DFT results

crystal, symmetry, system, method, result
Cs2TaBr6, "Fm-3m, no. 225", "(110)-oriented surface, 3.8 Å film", SOGGA, average DOS within approximately ±0.2 eV of the Fermi level 1.607 states/eV per atom
Ti5Ru4Zn, "P4/mmm, no. 123", "(101)-oriented surface, 9.0 Å film", HISS, average DOS within approximately ±0.2 eV of the Fermi level 0.290 states/eV per atom
HfSbTe4, "C2/m, no. 12", -, r²SCAN+rVV10, average DOS within approximately ±0.2 eV of the Fermi level 0.420 states/eV per atom
TiTaNiAu, "P4mm, no. 99", "(110)-oriented surface, 9.0 Å film", HISS, average DOS within approximately ±0.2 eV of the Fermi level 0.489 states/eV per atom
Zr6GeBi2, "P-62m, no. 189", -, r²SCAN+SOC, average DOS within approximately ±0.2 eV of the Fermi level 0.440 states/eV per atom
NiCu, "C2/m, no. 12", -, r2SCAN, average DOS within approximately ±0.2 eV of the Fermi level 0.842 states/eV per atom; mean magnitude of the group velocity on the Fermi surface 2.890 10⁵ m/s; spin polarization near E_F -56.96 %; maximum site-projected spin moment 0.404 μB
IrPt3Ni3, R-3, "(0001) surface, 8.6 Å film", LDA, average DOS within approximately ±0.2 eV of the Fermi level 1.825 states/eV per atom; spin polarization near E_F -25.08 %; maximum site-projected spin moment 0.614 μB
Mo3Ru2Ni, "P-6m2, no. 187", "(11-20)-oriented surface, 8.2 Å film", HISS, average DOS within approximately ±0.2 eV of the Fermi level 0.685 states/eV per atom
Mg3Y3AuCu2, "P-62m, no. 189", "(10-10)-oriented surface, 6.4 Å film", rev-vdW-DF2, average DOS within approximately ±0.2 eV of the Fermi level 1.036 states/eV per atom
TiTaSn, -, "(001)-oriented film, about 7 Å thick", vdW-DF2, average DOS within approximately ±0.2 eV of the Fermi level 0.893 states/eV per atom
Rh2InSn, "I4/mmm, no. 139", -, HSE06, average DOS within approximately ±0.2 eV of the Fermi level 0.328 states/eV per atom; mean magnitude of the group velocity on the Fermi surface 7.488 10⁵ m/s
CaRuIrSi2, "I-4m2, no. 119", -, rev-vdW-DF2, average DOS within approximately ±0.2 eV of the Fermi level 0.480 states/eV per atom